Relaxed structures from a DFT study of interstitial Ga near the interface of amorphous SiO2 on amorphous InGaZnO4 (model 2)

They can include metastable forms and reference structures, such as a clean host or a free molecule. Learned potentials proposed many of the starting structures, and made any amorphous part.

A periodic cell (Ga41In40O300Si70Zn40, charge +2, net moment 1 μB), relaxed in HSE06:
491
Lattice="11 11 0 -11 11 0 0 0 26.7144" pbc="T T T"
In -2.679 5.657 0.026
In 0.059 20.035 0.032
Ga 5.418 5.524 0.128
O 3.519 9.02 0.127
O -7.486 9.062 0.129
In -0.005 9.056 0.088
O 6.95 12.375 0.116
O -4.082 12.47 0.131
In -2.259 17.128 0.122
Zn -1.994 12.135 0.157
Zn 8.97 12.08 0.215
O -3.777 3.869 0.523
Zn -0.345 3.452 0.605
Zn -0.322 14.495 0.621
O -4.287 15.059 0.574
O 6.697 6.894 0.74
O -4.25 6.889 0.753
O -4.121 9.466 0.915
O 6.757 9.444 0.967
O 9.745 10.47 0.989
O -1.258 10.57 0.976
Zn -5.092 11.102 0.979
Zn 5.863 11.167 1.012
Ga -8.46 10.522 1.098
Ga 2.522 10.553 1.127
Zn 2.71 7.542 1.202
Zn 2.698 18.56 1.23
O -1.235 18.724 1.23
O -1.137 7.881 1.413
O 4.272 6.187 1.555
O -1.527 2.342 1.747
Zn 2.302 2.569 1.707
O -1.63 13.424 1.659
Zn 2.279 13.619 1.72
O 4.013 17.269 1.72
O 1.481 9.175 1.817
O -6.767 11.022 1.792
O 4.209 11.016 1.814
O 1.442 20.172 1.809
O 0.949 4.058 2.012
O -1.923 5.313 2.015
O 0.906 15.105 2.048
O -9.373 11.854 2.131
O 1.605 11.889 2.144
O -1.996 16.319 2.057
Zn -0.172 6.48 2.266
In -2.445 9.239 2.297
In 8.538 9.25 2.27
Zn -0.445 0.744 2.448
Zn -0.491 11.8 2.422
Zn -0.221 17.496 2.384
In -3.106 3.424 2.588
In -5.224 6.678 2.605
In -3.162 14.481 2.566
O 1.686 6.807 2.822
In 5.765 6.885 2.831
O -7.385 14.386 2.781
O 1.555 17.85 2.931
O 3.469 14.353 2.975
In 2.916 16.295 3.239
In 2.903 5.206 3.266
O 6.582 13.01 3.361
O -4.405 13.051 3.381
O -3.472 7.65 3.468
O 7.571 7.705 3.477
Ga -6.435 10.29 3.485
Ga 4.569 10.287 3.499
O 8.94 10.828 3.535
O -2.065 10.855 3.534
O -4.212 5.088 3.63
Ga 1.694 8.582 3.619
Ga 1.657 19.605 3.646
O 3.624 8.716 3.654
O -7.457 8.788 3.731
O -4.238 16.152 3.671
In 0.073 3.633 3.837
Ga -2.443 5.987 3.754
O -4.635 10.224 3.768
O 6.369 10.205 3.779
In 0.105 14.661 3.9
Ga -2.466 16.948 3.851
Zn -6.222 13.414 3.976
Zn 4.787 13.425 4.009
O 0.166 1.655 4.22
O 0.132 12.67 4.198
O -0.795 6.619 4.316
Zn -9.094 11.822 4.29
Zn 1.898 11.852 4.255
O -1.859 4.055 4.357
O 4.434 6.296 4.398
Ga -3.646 11.705 4.432
Ga 7.349 11.698 4.445
O -1.865 15.066 4.368
O 4.48 17.304 4.426
O -0.866 17.678 4.372
O 3.854 11.634 4.516
O -7.142 11.659 4.5
O 0.979 10.015 4.596
O 0.923 21.022 4.617
O 1.588 4.639 5.039
Zn -4.099 8.703 5.127
Zn -0.923 11.127 5.146
O 1.567 15.693 5.098
Zn 6.918 8.755 5.182
Zn 10.082 11.11 5.162
Ga 5.77 16.167 5.324
Ga -5.263 16.142 5.354
Ga 3.719 7.746 5.493
Ga -7.266 7.752 5.474
O 1.812 7.775 5.474
O -6.498 14.72 5.476
O 1.798 18.802 5.538
O 8.629 12.368 5.64
O 4.57 14.699 5.555
O -2.381 12.372 5.651
O -5.951 9.043 5.972
O 5.04 9.029 5.964
In 0.248 6.378 6.119
O -4.352 6.742 6.139
O 6.639 6.738 6.113
O -2.649 9.578 6.088
O 8.369 9.597 6.116
Ga 2.794 14.662 6.148
In 0.267 17.378 6.144
Ga 2.764 3.633 6.162
O 6.185 11.972 6.249
O 2.343 12.859 6.248
O -4.824 11.985 6.257
O -8.645 12.828 6.281
In -1.972 3.266 6.393
O -3.944 4.233 6.405
Ga 1.106 9.527 6.447
In -1.986 14.267 6.408
O -3.984 15.224 6.429
In -6.682 11.094 6.533
In 4.314 11.1 6.537
Ga 1.108 20.51 6.473
O -10.989 11.002 6.92
O 0.021 11.018 6.888
O -1.444 5.332 7.05
O 3.978 6.682 7.025
O -1.462 16.336 7.044
O 3.959 17.722 7.042
O 2.722 9.864 7.244
Ga -3.253 5.809 7.321
O -8.286 9.9 7.267
Zn -3.121 11.39 7.293
Zn 7.89 11.412 7.311
Zn -4.793 13.667 7.346
Zn 6.187 13.702 7.295
Ga -3.265 16.812 7.322
Ga 0.887 1.52 7.422
O -0.107 3.059 7.354
O -0.105 8.348 7.404
Ga 0.89 12.543 7.399
O -0.121 14.068 7.365
O -0.113 19.346 7.444
Zn 5.567 7.749 7.511
Zn -5.433 7.76 7.505
Ga -1.936 8.848 7.581
Ga -1.93 19.856 7.612
O 2.847 4.146 7.901
O 2.835 15.157 7.898
O 1.06 6.106 8.14
O -2.925 13.288 8.144
O 8.071 13.294 8.133
O 1.054 17.109 8.181
O -2.76 7.398 8.331
O -2.791 18.406 8.329
Ga 2.967 5.987 8.378
Ga 2.965 16.997 8.381
Zn -0.055 4.541 8.623
O -6.583 11.639 8.603
O 4.401 11.637 8.593
Zn -0.034 15.532 8.654
O -2.614 10.127 8.778
O 8.378 10.133 8.799
Zn -7.664 13.533 8.902
Zn 3.332 13.549 8.889
O -5.586 14.08 9.039
O 5.413 14.088 9.013
O -3.811 5.277 9.059
O -5.562 8.77 9.059
O 5.425 8.77 9.051
O -9.352 12.497 9.092
O 1.649 12.499 9.07
O -3.82 16.279 9.06
Ga 0.658 7.841 9.223
In -7.442 9.72 9.184
In 3.541 9.719 9.18
Ga 0.656 18.845 9.247
O 2.561 7.743 9.522
O 2.561 18.759 9.545
Ga -2.393 2.708 9.827
O 4.177 5.788 9.813
Ga -2.297 6.205 9.823
Ga -2.39 13.707 9.837
O 4.176 16.792 9.813
Ga -2.309 17.206 9.826
Ga -5.344 15.673 9.934
Ga 5.657 15.679 9.92
O 0.503 9.595 10.024
Zn -1.179 10.582 10.042
O -1.504 4.404 10.12
Zn 9.813 10.587 10.069
O -1.512 15.407 10.128
O 0.492 20.595 10.057
O -1.032 1.524 10.177
O -0.681 7.099 10.217
O -1.03 12.519 10.173
O -0.705 18.112 10.221
In -3.982 8.978 10.335
In 7.006 8.977 10.332
In -5.727 12.358 10.444
In 5.284 12.377 10.416
Ga 0.698 12.996 10.537
Ga 0.693 2.005 10.552
O 1.049 3.807 10.895
O -7.297 13.655 10.872
O 3.702 13.659 10.856
O 1.041 14.804 10.877
O -7.513 10.575 11.066
O 3.461 10.568 11.057
O -3.635 13.167 11.117
O 7.357 13.166 11.105
Ga 3.695 7.075 11.156
O -3.131 7.15 11.183
O -3.145 18.15 11.184
Ga 3.698 18.083 11.158
O -4.902 10.658 11.315
O 6.077 10.664 11.291
O 8.692 9.749 11.543
O -2.286 9.752 11.532
Ga 2.741 3.904 11.709
In 1.547 10.107 11.748
Ga 2.737 14.909 11.691
O 5.939 15.77 11.741
In -9.432 10.121 11.753
O -5.06 15.768 11.753
Zn -0.419 4.675 11.93
O -5.704 7.885 11.884
O 5.287 7.886 11.882
Zn -0.423 15.675 11.934
O 0.927 1.109 12.125
O 0.92 12.102 12.112
O 3.01 5.674 12.263
In -1.359 7.961 12.261
O 2.683 8.255 12.263
O 3.001 16.677 12.251
In -1.362 18.966 12.258
O 2.7 19.265 12.278
In -3.378 11.415 12.464
In 7.588 11.407 12.468
Zn -4.075 14.404 12.693
Zn 6.923 14.406 12.68
O -0.234 6.324 12.823
In -4.318 6.433 12.784
In -6.622 9.649 12.776
In 4.36 9.65 12.76
O -0.232 17.329 12.816
In -4.32 17.435 12.791
Zn 1.456 7.043 13.19
Zn 1.451 18.06 13.188
O 0.293 9.066 13.299
O 0.302 20.067 13.297
O 2.612 3.424 13.476
O -4.799 12.84 13.504
O 6.178 12.851 13.492
O 2.594 14.423 13.457
O -0.655 3.458 13.621
O -2.914 4.733 13.552
O -0.668 14.465 13.626
O -2.926 15.734 13.578
O -2.848 7.594 13.838
O -8.561 10.479 13.802
O 2.431 10.468 13.797
O -2.844 18.587 13.841
In 0.962 2.116 13.915
O -2.033 11.696 13.884
O 8.953 11.674 13.87
In 0.945 13.114 13.897
O -5.403 10.487 14.185
O 5.596 10.491 14.153
In 3.474 5.085 14.299
In 3.459 16.085 14.284
O -5.727 6.22 14.416
O 5.28 6.227 14.427
Si 1.125 9.85 14.489
Si 1.131 20.856 14.486
Si -1.824 4.084 14.589
Si -1.827 15.09 14.609
Si -5.376 11.993 14.77
Si 5.608 11.993 14.754
O -10.838 11.069 14.997
O 0.158 11.059 15.01
O 2.175 6.508 15.08
O 2.166 17.511 15.073
Si -1.481 10.969 15.179
Si 9.522 10.959 15.162
O 4.156 12.53 15.236
O -6.825 12.55 15.238
O -2.688 3.005 15.436
Si -2.84 8.098 15.375
O -2.026 9.477 15.373
O 9.004 9.459 15.371
Si -2.835 19.095 15.377
O -2.681 14.02 15.478
O -6.977 8.229 15.628
O 4.027 8.236 15.628
Si -5.706 7.229 15.719
Si 5.302 7.243 15.725
O 1.639 13.447 15.736
O 1.661 2.458 15.755
O -1.141 4.996 15.762
O -4.405 8.139 15.813
O 6.598 8.162 15.806
O 1.432 8.907 15.755
O -1.132 16.008 15.773
O 1.433 19.915 15.754
O 6.598 12.133 16.039
Si 2.522 7.768 16.058
O -4.396 12.146 16.065
Si 3.162 13.402 16.14
Si 2.515 18.767 16.054
O 3.892 3.99 16.187
Si -7.814 13.413 16.155
O 3.868 14.977 16.159
O -2.149 7.204 16.506
O -1.816 11.772 16.53
O 9.181 11.763 16.509
Si -3.015 12.849 16.532
Si 7.982 12.837 16.494
O -2.174 18.196 16.521
O -5.919 6.209 16.957
O 5.103 6.226 16.968
Si -1.605 5.813 17.085
Si -1.594 16.819 17.1
Si 4.646 15.732 17.429
Si 4.672 4.751 17.452
O 2.55 7.499 17.633
O 2.529 18.493 17.628
O -7.793 12.937 17.683
O 3.169 12.939 17.674
O 5.917 14.882 17.847
O -2.758 5.041 17.912
O -5.057 14.909 17.886
O -3.041 13.406 18.05
O 7.958 13.401 18.003
O -2.718 16.037 17.955
O -0.447 6.153 18.159
O -0.432 17.184 18.163
O -10.215 11.77 18.404
O 0.751 11.773 18.416
Si -3.608 3.814 18.511
Si -3.587 14.829 18.561
O 3.676 4.836 18.691
O 3.636 15.817 18.655
Si -8.947 12.755 18.79
Si 2.022 12.759 18.788
Si 2.573 7.908 19.196
Si 2.574 18.9 19.19
O -1.107 20.762 19.236
O 1.438 3.172 19.259
O -1.122 9.758 19.257
O 1.4 14.172 19.262
O -8.02 9.44 19.43
O 2.983 9.447 19.442
Si 10.877 11.041 19.543
Si -0.143 11.038 19.564
Si -0.14 6.529 19.709
Si -0.139 17.54 19.72
O 1.128 7.517 19.772
O 1.139 18.512 19.796
O 3.641 7.05 20.031
O -8.086 12.057 19.976
O 2.895 12.068 19.968
O 3.654 18.034 20
O -3.652 3.848 20.118
Si 3.789 16.444 20.147
Si 3.807 5.464 20.183
O -3.639 14.906 20.175
O -1.075 1.127 20.3
O -1.301 7.406 20.437
O -1.082 12.111 20.355
O -1.3 18.425 20.446
O 0.142 5.13 20.495
Si -8.435 10.579 20.51
Si 2.558 10.591 20.513
O 0.115 16.133 20.502
Si 1.278 3.98 20.649
Si -1.694 8.968 20.596
O -10.033 10.507 20.629
O 0.963 10.502 20.632
Si -1.7 19.989 20.574
Si 1.255 14.984 20.651
O 5.24 16.223 20.739
O 5.258 5.287 20.807
O 7.707 9.036 20.934
O 2.662 4.733 21.048
O -3.282 9.023 20.968
O 2.64 15.741 21.027
Si -4.543 15.422 21.417
Si 6.482 15.432 21.354
Si 9.368 11.602 21.732
O 0.99 2.851 21.772
O -1.167 9.953 21.834
O 9.803 9.994 21.807
O 7.748 11.536 21.828
Si -1.597 11.561 21.796
O 0.984 13.862 21.785
O -7.781 10.412 21.949
O -3.215 11.502 21.929
O 3.199 10.45 21.962
O -3.662 5.468 22.217
Si -3.726 9.968 22.236
Si 7.248 10.011 22.175
O -5.218 14.175 22.193
O 5.874 14.23 22.244
O -5.315 9.822 22.338
O 5.663 9.852 22.297
O -3.746 16.342 22.459
O -1.023 1.551 22.881
O -0.951 12.492 22.942
Si -6.587 10.541 22.997
Si 4.411 10.586 22.987
Si 0.419 2.244 23.14
Si 0.465 13.251 23.172
O -1.425 4.909 23.398
O -2.142 7.344 23.386
O -6.14 12.039 23.385
O 4.87 12.079 23.367
O -2.312 18.385 23.411
Si -2.758 5.841 23.492
O -1.387 16.021 23.471
Si -5.787 13.583 23.556
Si 5.304 13.607 23.594
Si -2.773 16.845 23.635
O -3.119 9.671 23.723
O 7.852 9.763 23.68
O -9.725 12.14 23.985
O 1.389 12.215 24.029
O -7.185 14.279 24.076
O 0.471 3.447 24.21
O 3.956 14.34 24.174
O 0.46 14.468 24.22
O 0.877 5.984 24.274
O 3.92 9.875 24.348
O 0.999 16.992 24.26
Si -2.087 8.609 24.391
O -7.108 9.864 24.354
Si -2.157 19.682 24.36
Si -0.262 4.843 24.483
Si -0.174 15.901 24.499
O 6.454 13.776 24.736
O -4.674 13.859 24.728
O 3.184 7.314 24.791
O 3.29 18.311 24.822
O -0.702 20.09 24.833
O -3.503 5.603 24.876
O -0.657 9.121 24.86
O -3.353 16.66 25.127
Si 3.962 8.633 25.348
Si 2.005 6.345 25.363
Si -6.965 8.643 25.38
Si 2.105 17.361 25.384
O 5.543 8.229 25.477
O -5.378 8.351 25.501
Si 1.077 1.198 25.603
Si 3.284 3.415 25.587
Si 1.213 12.272 25.651
Si 3.471 14.505 25.702
O -2.786 8.119 25.807
O 8.128 8.266 25.811
O 2.718 4.911 25.852
O 2.786 15.948 25.92
O -0.805 4.852 26.029
O -0.341 1.755 26.13
O -0.672 15.948 26.062
O 2.191 2.336 26.18
O -0.206 12.829 26.19
O -9.526 10.773 26.257
O 1.553 10.816 26.265
O 2.369 13.375 26.25
Si -4.825 13.829 26.34
Si 6.35 13.842 26.35
O 1.32 7.09 26.612
Si -4.201 8.233 26.565
Si 6.707 8.293 26.553
O -6.459 13.982 26.567
O 1.341 18.154 26.57
O 4.756 14.128 26.656

A periodic cell (Ga41In40O300Si70Zn40, charge +1), relaxed in HSE06:
491
Lattice="11 11 0 -11 11 0 0 0 26.7144" pbc="T T T"
In -2.681 5.686 0.054
O -7.484 9.06 0.136
In -0.02 9.05 0.105
O 3.536 9.084 0.135
O 6.955 12.395 0.13
O -4.061 12.451 0.141
In -2.532 16.834 0.142
In 0.01 20.027 0.064
Zn -1.992 12.149 0.208
Zn 9.009 12.116 0.219
O -3.782 3.89 0.534
O -3.762 14.981 0.482
Zn -0.324 3.496 0.639
Zn -0.302 14.503 0.629
O -4.285 6.89 0.748
O 6.718 6.88 0.683
O -4.168 9.469 0.908
O 6.783 9.463 0.887
O 9.74 10.501 0.99
O -1.262 10.565 0.995
Zn -5.117 11.128 0.965
Zn 5.875 11.159 1.023
Ga -8.467 10.526 1.117
Ga 2.527 10.559 1.131
Zn 2.673 7.587 1.247
Zn 2.675 18.571 1.24
O -1.299 18.751 1.223
O -1.219 7.876 1.384
O 3.993 6.275 1.688
O -1.53 13.401 1.74
Zn 2.32 13.591 1.743
O 3.973 17.264 1.719
O -1.526 2.363 1.753
Zn 2.308 2.568 1.761
O 1.463 9.188 1.814
O -6.777 11.027 1.8
O 4.213 11.03 1.829
O 1.431 20.171 1.809
O 0.959 4.066 2.038
O 0.96 15.08 2.032
O -1.957 5.327 2.054
O -1.928 16.311 2.105
O -9.381 11.848 2.164
O 1.616 11.879 2.166
Zn -0.281 6.532 2.343
In -2.499 9.245 2.294
In 8.502 9.215 2.255
Zn -0.464 11.764 2.449
Zn -0.288 17.563 2.366
Zn -0.456 0.739 2.452
In -3.108 3.423 2.601
In -5.263 6.662 2.604
In 5.746 6.658 2.592
In -3.115 14.439 2.585
O 1.511 6.841 2.931
O -7.473 14.368 2.942
O 1.498 17.846 2.939
O 3.506 14.36 2.977
In 2.868 5.279 3.201
In 2.863 16.281 3.221
O 7.479 7.64 3.422
O -4.407 13.031 3.379
O 6.587 13.004 3.369
O -3.534 7.646 3.462
Ga -6.447 10.281 3.486
Ga 4.544 10.269 3.507
O -2.081 10.836 3.545
O 8.924 10.796 3.528
O -4.246 5.074 3.644
Ga 1.625 8.596 3.647
O -4.242 16.079 3.641
Ga 1.635 19.599 3.65
O -7.474 8.776 3.722
O 3.522 8.763 3.726
Ga -2.508 5.984 3.804
O -4.649 10.209 3.77
O 6.349 10.193 3.756
Ga -2.503 16.966 3.848
In 0.084 3.634 3.861
In 0.081 14.64 3.852
Zn -6.208 13.416 4.021
Zn 4.793 13.41 4.029
O 0.143 1.651 4.229
O 0.136 12.662 4.228
Zn -9.102 11.833 4.296
Zn 1.896 11.845 4.293
O -1.859 4.052 4.373
O 4.449 6.28 4.409
O -0.917 6.685 4.401
Ga -3.655 11.686 4.435
Ga 7.347 11.665 4.426
O -1.855 15.068 4.394
O 4.444 17.282 4.426
O -0.927 17.729 4.408
O -7.149 11.641 4.513
O 3.849 11.634 4.527
O 0.911 10.02 4.62
O 0.91 21.018 4.621
O 1.552 4.667 5.08
Zn -4.12 8.694 5.125
Zn 6.887 8.687 5.113
O 1.543 15.676 5.085
Zn -0.928 11.113 5.157
Zn 10.072 11.098 5.151
Ga -5.273 16.157 5.334
Ga 5.734 16.156 5.334
Ga -7.286 7.734 5.469
Ga 3.711 7.728 5.46
O 1.782 7.792 5.541
O 1.785 18.796 5.542
O 8.613 12.345 5.635
O -6.45 14.681 5.575
O 4.554 14.679 5.585
O -2.389 12.358 5.653
O -5.973 9.025 5.972
O 5.029 9.021 5.961
Ga 2.765 3.645 6.146
In 0.24 6.367 6.119
O -4.368 6.727 6.139
O 6.646 6.735 6.116
O -2.69 9.575 6.106
O 8.314 9.569 6.097
Ga 2.765 14.651 6.145
In 0.242 17.374 6.125
O -4.836 11.976 6.25
O 6.167 11.967 6.248
O -8.668 12.84 6.267
O 2.322 12.849 6.262
In -1.994 3.247 6.391
O -3.959 4.225 6.406
In -1.992 14.253 6.406
O -3.967 15.234 6.409
Ga 1.09 9.506 6.47
In -6.689 11.075 6.53
In 4.315 11.069 6.536
Ga 1.091 20.505 6.473
O -0.003 10.999 6.921
O 10.994 10.996 6.92
O 3.96 6.69 7.029
O 3.948 17.704 7.043
O -1.459 5.317 7.081
O -1.459 16.327 7.08
Ga -3.268 5.796 7.323
O -8.304 9.896 7.269
O 2.697 9.891 7.267
Zn -3.145 11.393 7.294
Zn 7.857 11.393 7.29
Zn -4.841 13.697 7.289
Zn 6.158 13.694 7.284
Ga -3.27 16.803 7.321
Ga 0.875 1.517 7.411
O -0.142 3.038 7.371
O -0.134 8.344 7.439
Ga 0.874 12.522 7.413
O -0.145 14.042 7.39
O -0.134 19.343 7.441
Zn -5.447 7.749 7.502
Zn 5.554 7.754 7.491
Ga -1.958 8.842 7.584
Ga -1.957 19.844 7.581
O 2.812 4.141 7.899
O 2.808 15.144 7.899
O -2.957 13.284 8.138
O 8.046 13.28 8.131
O 1.045 6.108 8.163
O 1.044 17.113 8.172
O -2.791 7.396 8.339
O -2.798 18.401 8.338
Ga 2.952 5.979 8.368
Ga 2.949 16.98 8.376
Zn -0.079 4.541 8.607
O -6.596 11.628 8.596
O 4.402 11.629 8.597
Zn -0.069 15.545 8.621
O -2.635 10.123 8.788
O 8.366 10.124 8.783
Zn -7.681 13.533 8.889
Zn 3.319 13.536 8.887
O -5.603 14.081 9.014
O 5.397 14.081 9.011
O -3.828 5.266 9.064
O -5.582 8.756 9.059
O 5.416 8.758 9.05
O -9.364 12.488 9.085
O 1.639 12.486 9.085
O -3.829 16.27 9.062
Ga 0.641 7.829 9.228
In -7.459 9.713 9.179
In 3.537 9.713 9.18
Ga 0.641 18.833 9.235
O 2.55 7.747 9.539
O 2.549 18.751 9.549
Ga -2.405 2.703 9.815
O 4.156 5.776 9.811
Ga -2.315 6.197 9.822
Ga -2.402 13.706 9.819
O 4.152 16.774 9.818
Ga -2.317 17.199 9.822
Ga -5.36 15.668 9.921
Ga 5.639 15.668 9.921
O 0.485 9.581 10.042
Zn -1.185 10.58 10.032
Zn 9.811 10.582 10.035
O 0.481 20.583 10.049
O -1.52 4.398 10.127
O -1.521 15.402 10.131
O -1.049 1.516 10.181
O -0.701 7.09 10.229
O -1.048 12.516 10.184
O -0.705 18.094 10.229
In -3.981 8.979 10.307
In 7.015 8.979 10.303
In -5.721 12.362 10.412
In 5.277 12.365 10.411
Ga 0.679 1.997 10.542
Ga 0.681 12.997 10.541
O 1.039 3.793 10.905
O -7.3 13.648 10.861
O 3.699 13.652 10.86
O 1.037 14.795 10.901
Ga 3.676 7.076 11.144
O -7.534 10.564 11.06
O 3.461 10.564 11.059
O -3.649 13.166 11.104
O 7.348 13.162 11.103
O -3.149 7.15 11.179
Ga 3.675 18.078 11.151
O -3.15 18.151 11.179
O -4.914 10.655 11.296
O 6.079 10.653 11.291
O -2.295 9.747 11.53
O 8.698 9.748 11.527
Ga 2.736 3.896 11.697
In -9.45 10.11 11.747
In 1.546 10.106 11.745
Ga 2.736 14.9 11.695
O -5.076 15.764 11.746
O 5.924 15.762 11.745
Zn -0.431 4.674 11.921
O -5.728 7.872 11.884
O 5.271 7.874 11.88
Zn -0.43 15.68 11.922
O 0.912 1.099 12.117
O 0.913 12.097 12.114
In -1.368 7.956 12.249
In -1.368 18.962 12.247
O 2.989 5.67 12.252
O 2.677 8.254 12.272
O 2.986 16.673 12.257
O 2.679 19.259 12.282
In -3.382 11.413 12.437
In 7.602 11.407 12.445
Zn -4.087 14.401 12.679
Zn 6.914 14.399 12.678
O -0.249 6.316 12.831
In -4.333 6.431 12.774
In -6.632 9.644 12.755
In 4.364 9.643 12.752
O -0.248 17.323 12.83
In -4.332 17.435 12.773
Zn 1.438 7.045 13.181
Zn 1.439 18.05 13.189
O 0.288 9.059 13.299
O 0.288 20.065 13.302
O 2.616 3.416 13.469
O -4.803 12.831 13.491
O 6.183 12.838 13.492
O 2.609 14.415 13.466
O -0.661 3.45 13.621
O -2.923 4.723 13.558
O -0.668 14.455 13.618
O -2.931 15.726 13.568
O -2.856 7.579 13.834
O -8.574 10.482 13.798
O 2.429 10.469 13.795
O -2.855 18.587 13.834
In 0.961 2.111 13.9
O -2.05 11.684 13.873
O 8.938 11.66 13.879
In 0.952 13.113 13.893
O -5.421 10.475 14.172
O 5.579 10.48 14.164
In 3.466 5.093 14.275
In 3.461 16.088 14.281
O -5.725 6.216 14.421
O 5.275 6.228 14.42
Si 1.122 9.848 14.481
Si 1.123 20.854 14.484
Si -1.828 4.077 14.589
Si -1.829 15.081 14.592
Si -5.384 11.981 14.75
Si 5.607 11.984 14.752
O -10.847 11.063 15.003
O 0.155 11.059 14.997
O 2.168 6.507 15.078
O 2.167 17.508 15.083
Si 9.515 10.949 15.168
Si -1.483 10.955 15.158
O -6.828 12.546 15.229
O 4.159 12.534 15.239
O -2.688 2.999 15.444
Si -2.838 8.087 15.368
O 9.004 9.446 15.384
O -2.017 9.461 15.36
Si -2.844 19.089 15.37
O -2.684 14.01 15.463
O -6.972 8.23 15.623
O 4.02 8.237 15.621
O 1.655 2.449 15.745
Si -5.703 7.229 15.718
Si 5.296 7.245 15.714
O 1.639 13.444 15.739
O -1.14 4.987 15.764
O -4.4 8.136 15.817
O 6.59 8.165 15.804
O 1.427 8.91 15.753
O -1.132 15.995 15.76
O 1.435 19.915 15.752
Si 2.515 7.769 16.049
O -4.399 12.124 16.043
O 6.593 12.127 16.043
Si -7.818 13.416 16.134
Si 3.163 13.406 16.139
Si 2.521 18.771 16.052
O 3.886 3.994 16.16
O 3.867 14.981 16.163
O -2.146 7.197 16.504
O -1.817 11.754 16.512
O 9.174 11.753 16.517
Si -3.017 12.825 16.5
Si 7.977 12.83 16.498
O -2.195 18.175 16.512
O -5.916 6.212 16.96
O 5.097 6.23 16.96
Si -1.602 5.807 17.084
Si -1.59 16.809 17.084
Si 4.671 4.748 17.422
Si 4.646 15.736 17.431
O 2.546 7.505 17.626
O 2.547 18.513 17.63
O 3.174 12.947 17.676
O -7.788 12.964 17.672
O -5.05 14.906 17.838
O -2.755 5.036 17.911
O 5.915 14.886 17.855
O -3.048 13.376 18.019
O 7.95 13.396 18.009
O -2.698 16.013 17.952
O -0.426 17.19 18.141
O -0.446 6.15 18.164
O -10.195 11.783 18.401
O 0.76 11.776 18.418
Si -3.607 3.813 18.514
Si -3.585 14.801 18.514
O 3.68 4.822 18.667
O 3.637 15.826 18.66
Si -8.93 12.77 18.785
Si 2.03 12.763 18.791
Si 2.579 7.91 19.187
Si 2.587 18.915 19.192
O -1.082 20.784 19.232
O 1.444 3.175 19.275
O -1.112 9.761 19.258
O 1.407 14.173 19.272
O -7.991 9.449 19.447
O 2.989 9.446 19.446
Si 10.904 11.059 19.547
Si -0.134 11.042 19.565
Si -0.133 6.528 19.712
Si -0.13 17.554 19.696
O 1.142 7.508 19.774
O 1.141 18.534 19.779
O 3.661 7.047 20.004
O -8.057 12.071 19.961
O 2.904 12.069 19.97
O 3.652 18.041 20.01
O -3.645 3.858 20.122
O -3.651 14.841 20.129
Si 3.812 5.46 20.152
Si 3.796 16.451 20.151
O -1.034 1.145 20.321
O -1.288 7.413 20.441
O -1.072 12.118 20.353
O -1.298 18.437 20.417
O 0.148 5.132 20.504
Si -8.405 10.6 20.515
Si 2.566 10.592 20.517
O 0.127 16.151 20.486
Si -1.685 8.974 20.599
O -10.003 10.523 20.628
O 0.972 10.505 20.634
Si -1.68 20.006 20.564
Si 1.287 3.986 20.664
Si 1.261 14.995 20.655
O 5.251 16.239 20.736
O 5.266 5.271 20.768
O 7.724 9.072 20.911
O 2.676 4.747 21.038
O -3.273 9.027 20.964
O 2.649 15.746 21.033
Si -4.51 15.432 21.355
Si 6.495 15.452 21.359
O 1.022 2.872 21.802
O -1.16 9.965 21.833
O 9.834 9.993 21.803
Si -1.594 11.57 21.793
O 7.8 11.563 21.843
Si 9.423 11.608 21.754
O 0.977 13.886 21.797
O -3.213 11.509 21.909
O 3.208 10.45 21.966
O -7.76 10.466 21.96
O -3.647 5.485 22.22
Si -3.722 9.975 22.23
Si 7.27 10.043 22.157
O -3.638 16.466 22.24
O -5.311 9.815 22.325
O 5.681 9.898 22.263
O -5.14 14.264 22.269
O 5.884 14.258 22.254
O -0.945 1.524 22.915
O -0.956 12.509 22.937
Si -6.557 10.565 23.004
Si 4.431 10.616 22.978
Si 0.472 2.267 23.184
Si 0.462 13.261 23.181
O 4.875 12.113 23.341
O -2.137 18.441 23.318
O -1.41 4.944 23.411
O -2.156 7.371 23.388
O -6.047 12.054 23.361
O -1.337 16 23.388
Si -2.647 16.92 23.427
Si -2.752 5.861 23.506
Si -5.701 13.588 23.607
Si 5.31 13.635 23.603
O -3.119 9.698 23.718
O 7.853 9.747 23.653
O -9.625 12.215 24.04
O 1.384 12.222 24.031
O 0.47 3.478 24.237
O -7.092 14.254 24.171
O 3.958 14.362 24.177
O 0.461 14.472 24.239
O 0.889 6.008 24.302
O 0.963 17 24.291
Si -2.118 19.706 24.347
Si -2.103 8.63 24.402
O -7.087 9.901 24.363
O 3.971 9.915 24.351
Si -0.256 4.875 24.51
Ga 5.555 5.854 24.504
Si -0.194 15.895 24.508
O 6.455 13.79 24.748
O -4.562 13.867 24.746
O 3.147 7.395 24.788
O -3.427 16.729 24.842
O 3.244 18.348 24.803
O -0.696 20.18 24.849
O -3.493 5.614 24.888
O -0.673 9.136 24.875
Si 2.013 6.382 25.396
O 5.536 8.197 25.45
Si -6.982 8.66 25.378
Si 3.962 8.684 25.368
Si 2.087 17.38 25.395
O -5.401 8.333 25.48
Si 1.188 1.267 25.663
Si 3.432 3.5 25.698
O 8.116 8.204 25.718
Si 1.209 12.285 25.658
Si 3.469 14.522 25.707
O 2.772 4.969 25.849
O -2.82 8.139 25.803
O 2.783 15.968 25.91
O -0.801 15.92 26.029
O -0.811 4.886 26.05
O -0.232 1.818 26.193
O -0.212 12.842 26.191
O 2.369 13.389 26.246
O 2.35 2.374 26.264
O -9.47 10.815 26.272
O 1.552 10.835 26.27
Si -4.649 13.91 26.377
Si 6.352 13.856 26.365
Si 6.734 8.255 26.535
O 1.306 7.136 26.623
Si -4.236 8.235 26.561
O -6.255 14.205 26.645
O 1.322 18.155 26.584
O 4.754 14.148 26.658
